Sn<sub>3</sub>SiGe<sub>4</sub> (space group P3m1, No. 156), In atom occupying a Si lattice site, 1 in 4 by DFT (PBEsol) → ΔE<sub>sub</sub> -0.07 eV
MoSeS (space group C2/m, No. 12), Te atom occupying a S lattice site (site 2 of 2), 1 in 8 by PET-OMAD-S (machine-learned potential) (remark: doubtful: it includes the strain energy of another functional's geometry) → ΔE<sub>sub</sub> 1.24 eV
MoWS<sub>4</sub> (space group P-6m2, No. 187), Sb atom occupying a Mo lattice site, 1 in 4 by DFT-LDA → ΔE<sub>sub</sub> 5.77 eV
ZnHgSSe (space group Pmm2, No. 25), In atom occupying a Hg lattice site, 1 in 8 by PBE+D3(BJ) (remark: doubtful: it includes the strain energy of another functional's geometry) → ΔE<sub>sub</sub> -0.19 eV
SnSi<sub>3</sub>C<sub>2</sub>Ge<sub>2</sub> (space group P3m1, No. 156), In atom occupying a Sn lattice site, 1 in 4 by PET-MAD-S 1.6 (machine-learned potential) → ΔE<sub>sub</sub> -0.16 eV
LaSi2NbO8 (space group I-4m2), In substituting for Si (site 2 of 2), 1 in 6 by PET-OMat-S (machine-learned potential) → ΔE<sub>sub</sub> 6.42 eV
MnP-type PdSi, C atom occupying a Si lattice site, 1 in 16 by DFT (PBE) → ΔE<sub>sub</sub> 3.46 eV
WRuSi (space group P31m), Ge substituting for Si (3-fold site), 1 in 9 by PET-OMat-S (machine-learned potential) → ΔE<sub>sub</sub> 1.13 eV